First-principles data

Zn_4 on O-terminated TiN(111), O filling every site of the next N layer, lowest total energy among the structures sampled, no cluster-surface reaction
functional: GGA-PBEsol
remark: the same calculation in r2SCAN+rVV10 missed its lab check; a larger cell may hold a lower, longer shape; an idealized termination
binding energy per atom against isolated adatoms (positive if bound): 0.79 eV
energy to detach one atom as an isolated adatom: 0.88 eV
energy per atom relative to the bulk metal: 0.73 eV
binding energy per atom against free atoms (positive if bound): 0.85 eV
energy to split into adsorbed clusters of 2 and 2 atoms: 0.87 eV

1T-HfS2 (P-3m1), interstitial Pt, with the pure elements as reservoirs
functional: r²SCAN+rVV10 with HSE06 band edges
remark: a lower state may be missing; not checked against measurements
formation energy with Fermi level in mid gap: 0.82 eV
most stable charge with Fermi level in mid gap: 0.00 e

initially clean α-Al₂O₃(11̄02) after 1:2 replacement of oxygen by fluorine (1.6 O nm⁻² replaced), removal of one surface atom as AlF3(g), 1.22 nm² surface cell
functional: RPBE//r²SCAN+rVV10
remark: not checked against measurements; a rebuilt layer, which a real surface needn't reach; an upper bound
removal energy (at the easiest site found, with any ligands taken from the surface): 5.12 eV

amorphous GaZnO_x (Ga/Zn = 5/1), O atom (of a hydroxyl; neighbours Ga at 2.08 Å (which has 6 O), Zn at 2.08 Å (3 O), Ga at 2.18 Å (5 O); H at 0.997 Å; 1.0 Å from the defect) at interstitial H (charge -1; as a hydroxyl; nearest metals Zn at 2.2 Å, Ga at 2.6 Å, Ga at 2.7 Å, Ga at 2.8 Å and Ga at 2.9 Å)
functional: r²SCAN
remark: not checked against measurements; a learned potential made the glass; metals trap two of the electrons; includes a lasting rearrangement of the glass; without the cell's charged background, about 0.2 eV higher per unit of positive charge; with the core hole its sign may differ
initial-state O 1s binding-energy shift (relative to its element's mean in the defect-free film): 0.16 eV
initial-state O 1s binding-energy shift (relative to the same atom without the defect): 0.48 eV